cation-codoped polar orthorhombic Hf0.5Zr0.5O2 containing Ba (3.12% of cation sites) and Ta (6.25% of cation sites) (stress-free, one quasi-random Zr15Hf14Ta2BaO64 cell, lowest unconstrained path found for polarization reversal in 32 formula units) was studied in r2SCAN+rVV10 (remark: not checked against measurements; the saddle is unconfirmed), where its barrier height for polarization switching equals 35.3 meV per formula unit.
the reaction CH3CH(CH3)NH* → CH3CH(CH3)N* + H* on Ni/Si-terminated NiSi(010) (axes b < a < c) was studied in r2SCAN+rVV10//rev-vdW-DF2 (remark: not checked against measurements), where its ΔE of reaction with adsorbates at infinite separation equals -0.34 eV.
Within harmonic transition-state theory on optB88-vdW//rev-vdW-DF2, the reaction Ru(Me-amd)2(CO)2* → Ru(Me-amd)2(CO)* + CO* on Ru(10-15) precovered with 10.6 B per nm² (1.69 nm² cell, Me-amd: N,N'-dimethylacetamidinate) (remark: the same calculation in rev-vdW-DF2 missed its lab check on clean surfaces' barriers; the surface itself rearranges; a bond is so stretched that an adsorbate may be little more than its pieces; the barrier may be far too high, as the path may not begin at the reactant's lowest pose; the saddle has no imaginary mode on a rigid slab; the search may have missed a lower arrangement of the layer; may be too fast, as any rise to the separated fragments isn't counted) is found to have a log10 k_fwd (s⁻¹) at 200 °C of 8.1, a log10 k_fwd (s⁻¹) at 300 °C of 8.9 and a log10 k_fwd (s⁻¹) at 400 °C of 9.4.
aqueous-phase scission of the indium–nitrogen bond in In(OH)2(H2O)-NH2 (a molecular model for InN) by HCl (3 further explicit waters, etchant at 1 mol/L, its parts already together, a path on which the metal first binds the new group) was studied in ωB97M-V/SMD//B3LYP-D4 (remark: this method missed its lab check; includes the metal's uptake of water; the metal may hold too few waters), where its electronic energy ΔE of the second TS (rupture of the In–N bond) measured from the separated reactants equals -98.2 kJ/mol.
Within HSE06-D3//r2SCAN+rVV10, GaMe3 adsorbed on Si(100)-(2×1), with one Br on each dimer atom (coverage 0.85 per nm², intact) (remark: not checked against measurements; at best metastable, as a reacted form is lower in r2SCAN+rVV10) is found to have an E_slab+ads − E_slab − E_ads,free of -0.47 eV.
Within DFT-r2SCAN, a hydrogen interstitial defect (H(i)) in Nb4N3 (I4/mmm) (most stable site, H next to 6 Nb) is found to have a ħω_min of the three H normal modes (frozen host) of 84 meV, an intermediate ħω of the three localized H modes in a rigid host lattice of 84 meV and a ħω_max of the three H modes (fixed host) of 137 meV.
Within r2SCAN+rVV10, the 4-cation-layer brookite TiO2(210) slab in vacuum (indexed on a 9.2 × 5.4 × 5.1 Å cell, with 4 HF taken up on each face per 73 Å² cell) (remark: not checked against measurements) is found to have an in-plane surface stress τ in the direction of the 5.12 Å cell vector (positive in tension) of 0.05 N/m, a surface stress f⊥ (perpendicular to the 5.12 Å cell edge, positive for tension) of 0.07 N/m and a magnitude of the surface shear stress along the 5.12 Å cell edge of 0.00 N/m.
Beryllium substituting for aluminum (Be(Al)) in 2H-AlN (charge 0, spin 1/2, about C3v symmetry, nucleus: Al with 4 N at 1.88 to 1.91 Å, 3.75 Å from the atom with the most spin, mean of 6 alike) was studied in DFT-HSE06, where its e²qQ/h of ²⁷Al equals 2.66 MHz, its quadrupole asymmetry parameter equals 0.82 and its Voronoi spin population of the atom equals 0.000 electrons.
Within HISS, a C dangling bond (three Si back bonds) near the interface of SiO2 with the polar faces of 4H-SiC (0.8 Å into the 4H-SiC from interface 2, the C face, (000-1), of 4H-SiC against SiO2, total charge 0, reaction: C-H → bare C + H on a nearby anion) (remark: one path at one site in one model; the same calculation in HSE06 missed its lab check) is found to have an activation energy of the forward reaction of 2.76 eV.
2H-stacked WS2 (P63/mmc) in which manganese substitutes for 4.17% of the tungsten atoms (impurity density 7.7×10²⁰ cm⁻³) (bulk layered crystal, periodic array of neutral dopants, at the undoped r2SCAN+rVV10 lattice, site symmetry mm2, no spin-orbit coupling) was studied in TASK on r2SCAN+rVV10 geometries (remark: not checked against measurements), where its calculated energy gap of the pure host crystal equals 1.373 eV.
Within r2SCAN+rVV10, the reaction S-S + HBr → S-Br + H-S of one molecule with one S-S bond in amorphous GeS2 (at one 2.06 Å bond picked for a low product, with the attacked S bonded to 1 S and 1 Ge, and the leaving S to 1 S and 1 Ge at an angle of 114° to the bond, at the transition state) (remark: a learned potential made the glass) is found to have a partial-Hessian imaginary frequency (remaining host atoms fixed) of 54 1/cm, a S(attacked)–S(leaving) distance of 2.04 Å, a d(S–Br) between the attacked atom and the Br from the molecule of 3.09 Å, a distance d(Br–H) between the molecule's Br and the H being transferred of 2.92 Å and a S(leaving)–H(transferred) distance of 1.38 Å.
Within DFT-r2SCAN, an O atom (bonded to 3 In; to 4 In without the defect; 2.64 Å from the defect) at an O vacancy (charge +2; the missing O was bonded to 4 In; nearest metals In at 2.3 Å, In at 2.5 Å, In at 2.5 Å, In at 3.1 Å and In at 3.6 Å) in amorphous In-Ga-Zn oxide (In:Ga:Zn = 10:1:1) (remark: not checked against measurements; a learned potential made the glass; without the cell's charged background, about 0.2 eV higher per unit of positive charge; with the core hole its sign may differ) is found to have an initial-state O 1s core-level binding energy shift relative to the O average in the defect-free film of 0.24 eV and an initial-state chemical shift of the O 1s XPS binding energy from the same atom's defect-free value of 0.27 eV.
Within HSE06-D3//r2SCAN+rVV10, SiHCl3 on hydroxylated β-Ga2O3(010) carrying 5.8 on-top and 5.8 bridging OH groups per square nanometre (coverage 0.73 per nm², reacted: split into SiHCl2 (on O) and Cl (on Ga), 1 Si-Cl bond opened) (remark: not checked against measurements; other products may be lower) is found to have a reactive adsorption energy E_ads vs. gas-phase adsorbate (more negative = stronger binding) of -1.61 eV.
A hydrogen interstitial defect neighboring lanthanum substituting for zirconium (H(i)–La(Zr)) in monoclinic ZrO2 (P2_1/c) (charge -1, spin 1/2, about C1 symmetry, nucleus: Zr with 7 O at 2.14 to 2.23 Å and 1 H at 2.37 Å, with the most spin) was studied in r2SCAN on HSE06 geometries (remark: not checked against measurements; this charge is never the stable one), where its ⁹¹Zr quadrupole coupling constant CQ equals -20.5 MHz.
Within r2SCAN+rVV10, the band of the symmetric Hf-O stretch of O bonded to C and Hf (mixed with the O-C stretch of CH3 bonded to O; one mode per cell) at the reacting site before the step O-Hf(OMe)3* + H2O → O-Hf(OH)(OMe)2* + MeOH (earlier: Hf(OMe)4 monomer binds at O-H and loses OMe as MeOH) on α-cristobalite SiO2(101) with 4.9 single silanols per nm² (1.6 nm² cell) (remark: such values missed their lab check in r2SCAN+rVV10; less sure, as it couples to atoms that were held) is found to have a harmonic wavenumber of 504 1/cm and a harmonic wavenumber with deuterium substituted for hydrogen of 479 1/cm.
Within rev-vdW-DF2, the reaction SiBr* + H* → HBr* + Si* on Si/Ti-terminated C54-TiSi2(131) (axes a < b < c) (remark: not checked against measurements) is found to have a ΔE of reaction with adsorbates at infinite separation of 0.27 eV.
Within harmonic transition-state theory on RPBE//rev-vdW-DF2, the reaction Rh(CH2CHCHCH2)(Cp)* → Rh(cyclo[CCHCHCHCH])(CH2CHCHCH2)* + H* on Rh(211) precovered with 7.9 NH per nm² (1.78 nm² cell) (remark: may be too fast, as any rise to the separated fragments isn't counted; the reactant is unbound in this method, so this means little) is found to have a log10 k_fwd (s⁻¹) at 200 °C of -13.4, a log10 k_fwd (s⁻¹) at 300 °C of -9.1 and a log10 k_fwd (s⁻¹) at 400 °C of -6.0.
The band of the antisymmetric Ga-N stretch of N bonded to three Ga and Si (the higher in wavenumber of 2 such; one mode per cell) at the reacting site after the step SiMe3(NMe2) → SiMe3* + NMe2* on clean GaN(10-10) (1.0 nm² cell) was studied in r2SCAN+rVV10 (remark: the product may have lower forms), where its harmonic wavenumber equals 595 1/cm.
Carbon substituting for oxygen (C(O)) in ferroelectric orthorhombic HfO2 (on the O site with 4 Hf neighbours at a mean 2.18 Å, net spin 0 μB at charge +2 and 1 μB at charge +1, in a metastable form at charge +2) was studied in HSE06 + one-dimensional multiphonon theory (remark: other routes probably dominate; depends on where the coupling is taken; such values missed their lab check badly, and real capture can be far faster), where its electron-capture cross section of the +2 charge state at 300 K, direct multiphonon process equals 9.6e-22 cm², its electron-capture cross section of the +2 charge state at 150 K, direct multiphonon process equals 3.7e-23 cm², its electron-capture cross section of the +2 charge state at 450 K, direct multiphonon process equals 1.9e-20 cm², its electron capture coefficient Cn at 300 K by direct multiphonon capture, initial charge state +2 equals 8.1e-15 cm³/s and its Ea of the electron capture cross section around 300 K, defect initially in charge state +2 equals 0.17 eV.
A phosphorus self-interstitial (P(i)) in zincblende InP (F-43m) (charge -1, C2 symmetry) was studied in RPBE at r2SCAN's lattice (remark: may depend on the cell's size and k-points), where its bond length r(P–P) in the defect center equals 2.204 Å.
Within HSE06 on r2SCAN+rVV10 geometries, tetragonal (P42/nmc) HfO2 with Ba on 6.25% of the cation sites and Mo on 6.25% of the cation sites (stress-free, one quasi-random Hf28Ba2Mo2O64 cell) (remark: the same calculation in r2SCAN+rVV10 missed its lab check; the tetragonal cell is distorted, and is tetragonal only on average) is found to have a ΔE vs. Pca2_1 of -25.8 meV per formula unit.
Within rev-vdW-DF2, intralayer interstitial Pd in free-standing monolayer MoSe2 (2H phase) (remark: the same atoms are lower as another defect; not checked against measurements) is found to have a ΔHf(q = 0) vs fcc Pd of 4.69 eV.
Within r2SCAN+rVV10, germanium substituting for cadmium (Ge(Cd)) in Mg3CdTe4 (P-43m) (an ordered alloy) is found to have a Bader charge of the Ge atom in charge state +2 of 0.54 e, a Bader charge of the Ge atom in charge state +1 of 0.50 e and a Bader charge of the Ge atom in charge state 0 of 0.51 e.
Within DFT-HSE06, Cr on Sn's site in rutile SnO2 (P42/mnm) (charge -1, spin 3/2, about D2h symmetry, nucleus: O with 3 Sn at 2.06 Å, 3.81 Å from the atom with the most spin, mean of 4 alike) is found to have a ¹⁷O A_iso of -1.03 MHz, an electron–nuclear dipolar coupling constant T for ¹⁷O (A∥ = A_iso + 2T) of -0.21 MHz, a nuclear quadrupole coupling constant of ¹⁷O of 6.50 MHz, a quadrupole asymmetry parameter of 0.07, a Voronoi spin population of the atom of 0.002 electrons and a p contribution to the site's PAW-sphere spin magnetisation of 0.002 electrons.